Compound & Space group & System & Theory & Remark & Result \\
\hline
c-In$_2$O$_3$ & - & lithium in an interstitial position, in the lowest-energy configuration along its migration path & r²SCAN & not checked against measurements & lowest principal value of the elastic dipole (positive if it expands the crystal) (charge +1, Fermi level at the valence band top) 4.7 eV; middle principal value of the elastic dipole (positive if it expands the crystal) (charge +1, Fermi level at the valence band top) 5.9 eV; highest principal value of the elastic dipole (positive if it expands the crystal) (charge +1, Fermi level at the valence band top) 7.9 eV \\
HfO2 & Pca21 & Ti on Hf's site next to a vacancy of Hf, in its lowest form at each charge & r²SCAN & not checked against measurements & lowest principal value of the elastic dipole (positive if it expands the crystal) (charge -2, Fermi level at the valence band top) -7.4 eV; middle principal value of the elastic dipole (positive if it expands the crystal) (charge -2, Fermi level at the valence band top) 4.5 eV; highest principal value of the elastic dipole (positive if it expands the crystal) (charge -2, Fermi level at the valence band top) 13.6 eV \\
4H-SiC & - & ruthenium in an interstitial position, in the lowest-energy configuration along its migration path & r²SCAN & a rival form or path lies close; not checked against measurements & lowest principal value of the elastic dipole (positive if it expands the crystal) (charge +2, Fermi level at the valence band top) 6.7 eV; middle principal value of the elastic dipole (positive if it expands the crystal) (charge +2, Fermi level at the valence band top) 22.0 eV; highest principal value of the elastic dipole (positive if it expands the crystal) (charge +2, Fermi level at the valence band top) 22.0 eV \\
quartz (SiO$_2$) & P3$_2$21 & substitutional carbon impurity at the oxygen site paired with fluorine in an interstitial position, lowest formation energy configuration for each q & DD-r2SCAN & not checked against measurements & lowest principal value of the elastic dipole (positive if it expands the crystal) (charge -1, Fermi level at the valence band top) 0.6 eV; middle principal value of the elastic dipole (positive if it expands the crystal) (charge -1, Fermi level at the valence band top) 2.8 eV; highest principal value of the elastic dipole (positive if it expands the crystal) (charge -1, Fermi level at the valence band top) 9.6 eV \\
beta-Ga2O3 & C2/m & Si on Ga's site next to a vacancy of Ga, in its lowest form at each charge & HSE & not checked against measurements & lowest principal value of the elastic dipole (positive if it expands the crystal) (charge -2, Fermi level at the valence band top) -21.4 eV; middle principal value of the elastic dipole (positive if it expands the crystal) (charge -2, Fermi level at the valence band top) -0.1 eV; highest principal value of the elastic dipole (positive if it expands the crystal) (charge -2, Fermi level at the valence band top) 2.9 eV \\
diamond (C) & - & germanium on a lattice site paired with oxygen on a lattice site, lowest formation energy configuration for each q & HSE & - & lowest principal value of the elastic dipole (positive if it expands the crystal) (charge 0) 10.5 eV; middle principal value of the elastic dipole (positive if it expands the crystal) (charge 0) 33.1 eV; highest principal value of the elastic dipole (positive if it expands the crystal) (charge 0) 64.5 eV \\
anatase TiO$_2$ & I4$_1$/amd & substitutional copper impurity at the titanium site, lowest formation energy configuration for each q & DD-r2SCAN & the supercell may bias an open shell's anisotropy; not checked against measurements & lowest principal value of the elastic dipole (positive if it expands the crystal) (charge -1, Fermi level at the valence band top) -3.1 eV; middle principal value of the elastic dipole (positive if it expands the crystal) (charge -1, Fermi level at the valence band top) 0.9 eV; highest principal value of the elastic dipole (positive if it expands the crystal) (charge -1, Fermi level at the valence band top) 0.9 eV \\
α-GaN & - & substitutional arsenic impurity at the nitrogen site paired with a substitutional boron impurity at the gallium site, lowest formation energy configuration for each q & DD-r2SCAN & not checked against measurements & lowest principal value of the elastic dipole (positive if it expands the crystal) (charge +1, Fermi level at the valence band top) 4.6 eV; middle principal value of the elastic dipole (positive if it expands the crystal) (charge +1, Fermi level at the valence band top) 6.2 eV; highest principal value of the elastic dipole (positive if it expands the crystal) (charge +1, Fermi level at the valence band top) 9.1 eV \\
θ-Al$_2$O$_3$ & C2/m & fluorine in an interstitial position, in the lowest-energy configuration along its migration path & HSE & not checked against measurements & lowest principal value of the elastic dipole (positive if it expands the crystal) (charge -1, Fermi level at the valence band top) 8.4 eV; middle principal value of the elastic dipole (positive if it expands the crystal) (charge -1, Fermi level at the valence band top) 11.0 eV; highest principal value of the elastic dipole (positive if it expands the crystal) (charge -1, Fermi level at the valence band top) 18.0 eV \\
diamond cubic Si & Fd-3m & bromine in an interstitial position, in the lowest-energy configuration along its migration path & HSE & a rival form or path lies close; the same calculation in r2SCAN missed its lab check & lowest principal value of the elastic dipole (positive if it expands the crystal) (charge +1, Fermi level at the valence band top) 5.5 eV; middle principal value of the elastic dipole (positive if it expands the crystal) (charge +1, Fermi level at the valence band top) 7.7 eV; highest principal value of the elastic dipole (positive if it expands the crystal) (charge +1, Fermi level at the valence band top) 30.3 eV \\
HfZrO$_4$ & Pc & substitutional gold impurity at the hafnium site, ordered alloy, lowest-energy configuration for each charge state & HSE & not checked against measurements & lowest principal value of the elastic dipole (positive if it expands the crystal) (charge +1, Fermi level at the valence band top) -3.8 eV; middle principal value of the elastic dipole (positive if it expands the crystal) (charge +1, Fermi level at the valence band top) 4.4 eV; highest principal value of the elastic dipole (positive if it expands the crystal) (charge +1, Fermi level at the valence band top) 11.5 eV \\
InGaZnO$_4$ & P2/m & oxygen interstitial paired with an oxygen interstitial, cation-ordered structure, lowest-energy configuration for each charge state & HSE & not checked against measurements & lowest principal value of the elastic dipole (positive if it expands the crystal) (charge -2, Fermi level at the valence band top) 11.4 eV; middle principal value of the elastic dipole (positive if it expands the crystal) (charge -2, Fermi level at the valence band top) 22.5 eV; highest principal value of the elastic dipole (positive if it expands the crystal) (charge -2, Fermi level at the valence band top) 24.0 eV \\
beta-Si$_3$N$_4$ & - & substitutional rhenium impurity at the silicon site, lowest formation energy configuration for each q & r²SCAN & the supercell may bias an open shell's anisotropy; not checked against measurements & lowest principal value of the elastic dipole (positive if it expands the crystal) (charge +1, Fermi level at the valence band top) 5.4 eV; middle principal value of the elastic dipole (positive if it expands the crystal) (charge +1, Fermi level at the valence band top) 14.9 eV; highest principal value of the elastic dipole (positive if it expands the crystal) (charge +1, Fermi level at the valence band top) 15.4 eV \\
cassiterite (SnO$_2$) & - & sodium in an interstitial position, in the lowest-energy configuration along its migration path & HSE & not checked against measurements & lowest principal value of the elastic dipole (positive if it expands the crystal) (charge +1, Fermi level at the valence band top) 4.0 eV; middle principal value of the elastic dipole (positive if it expands the crystal) (charge +1, Fermi level at the valence band top) 8.9 eV; highest principal value of the elastic dipole (positive if it expands the crystal) (charge +1, Fermi level at the valence band top) 15.4 eV \\
wurtzite AlN & - & substitutional titanium impurity at the aluminum site paired with hydrogen in an interstitial position, lowest formation energy configuration for each q & r²SCAN & the pair may not be bound; not checked against measurements & lowest principal value of the elastic dipole (positive if it expands the crystal) (charge +2, Fermi level at the valence band top) -0.2 eV; middle principal value of the elastic dipole (positive if it expands the crystal) (charge +2, Fermi level at the valence band top) 4.3 eV; highest principal value of the elastic dipole (positive if it expands the crystal) (charge +2, Fermi level at the valence band top) 18.6 eV \\
alpha-MoSi$_2$ & - & substitutional germanium impurity at the molybdenum site & r²SCAN & not checked against measurements & lowest principal value of the elastic dipole (positive if it expands the crystal) 3.7 eV; middle principal value of the elastic dipole (positive if it expands the crystal) 13.7 eV; highest principal value of the elastic dipole (positive if it expands the crystal) 13.7 eV \\
baddeleyite (ZrO$_2$) & - & substitutional chlorine impurity at the oxygen site paired with the oxygen vacancy, lowest formation energy configuration for each q & r²SCAN & the supercell may bias an open shell's anisotropy; not checked against measurements & lowest principal value of the elastic dipole (positive if it expands the crystal) (charge +2, Fermi level at the valence band top) -0.9 eV; middle principal value of the elastic dipole (positive if it expands the crystal) (charge +2, Fermi level at the valence band top) 4.6 eV; highest principal value of the elastic dipole (positive if it expands the crystal) (charge +2, Fermi level at the valence band top) 14.6 eV \\
CuAu-I ordered InGaAs2 & P-4m2 & vacancy of In next to interstitial H, an ordered alloy, in its lowest form at each charge & r²SCAN & not checked against measurements & lowest principal value of the elastic dipole (positive if it expands the crystal) (charge 0) -16.6 eV; middle principal value of the elastic dipole (positive if it expands the crystal) (charge 0) -3.5 eV; highest principal value of the elastic dipole (positive if it expands the crystal) (charge 0) -2.3 eV \\
Ta & Im-3m & interstitial C, in the lowest form on its migration path & RPBE & the same calculation in PBEsol missed its lab check & lowest principal value of the elastic dipole (positive if it expands the crystal) 6.5 eV; middle principal value of the elastic dipole (positive if it expands the crystal) 6.5 eV; highest principal value of the elastic dipole (positive if it expands the crystal) 15.0 eV \\
wurtzite ZnO & - & carbon in an interstitial position, in the lowest-energy configuration along its migration path & r²SCAN & a rival form or path lies close; not checked against measurements & lowest principal value of the elastic dipole (positive if it expands the crystal) (charge +2, Fermi level at the valence band top) 15.5 eV; middle principal value of the elastic dipole (positive if it expands the crystal) (charge +2, Fermi level at the valence band top) 20.3 eV; highest principal value of the elastic dipole (positive if it expands the crystal) (charge +2, Fermi level at the valence band top) 28.6 eV \\